DFT results

A 2D sheet of Bi1 Sb1 Te3 (R3m) (thickness of 2 layers) was studied in HSE06@PBE, where its calculated band gap equals 0.69 eV. Within DFT (PBE), a thin film exposing the (010) face of Si2 W1 Zr1 (about 10 Å thick, orientation given in the ordered crystal's axes, with tantalum in place of the outermost zirconium) is found to have a mean distance to the nearest neighbour of 2.496 Å, a height between the outermost atoms of 8.866 Å and a distance from a replaced site to the nearest atom of the rest of the film of 2.413 Å. The (110) surface of RuCoNiGe6 (Imm2) (9.8 Å film) was studied in rev-vdW-DF2, where its density of states within about 0.2 eV of the Fermi level equals 0.607 states/eV per atom. The v_P^{0} defect (site 3 of 3) in ordered Ta0.4Nb0.6P (P-6m2) (pure-element reservoirs, 30-atom supercell) was studied in PET-OMAD-S (machine-learned potential), where its defect formation energy equals 4.19 eV. The v_Ti^{0} defect in Si1 Ti1 Y1 (P4/nmm) (24 atoms per supercell) was studied in DFT (PBE), where its density of states within about 0.4 eV of the Fermi level equals 1.143 states/eV per atom, its spin polarisation near the Fermi level equals -5.99 % and its largest spin moment on one atom equals 0.357 μB. The v_P^{0} defect in ordered InP0.5As0.5 (P3m1) (36 atoms per supercell) was studied in DFT (PBEsol) (remark: doubtful), where its net spin moment of the cell equals 0.233 μB and its largest spin moment on one atom equals 0.010 μB. Cd1 La2 Si1(010) surface (Amm2) (4.5 Å thick film) was studied in DFT-LDA (remark: doubtful: it includes the strain energy of another functional's geometry), where its surface energy equals 1.05 J/m2. Ge1 O4 Pb1(010) surface (Cmmm) (10.3 Å thick film) was studied in revPBE+D3(BJ), where its electron affinity equals 6.89 eV.